DFT results

According to DFT (r2SCAN), P incorporated on the Ge sublattice in alpha-quartz GeO2 in P3121 (remark: this charge state isn't settled) has a shortest P–O separation, defect charge 0 of 1.49 Å and an off-center displacement of P (charge state 0) of 0.22 Å. According to DD-RSH-CAM, P incorporated on the O sublattice in monoclinic HfO2 (Wyckoff position 4e, coordinated by 3 Hf and 1 O at an average distance of 2.19 Å) has a shortest P–O separation, defect charge +5 of 1.55 Å, an off-center displacement of P (charge state +5) of 1.33 Å, a shortest P–O separation, defect charge +3 of 1.63 Å, an off-center displacement of P (charge state +3) of 1.37 Å, a shortest P–O separation, defect charge +1 of 1.75 Å and an off-center displacement of P (charge state +1) of 1.37 Å.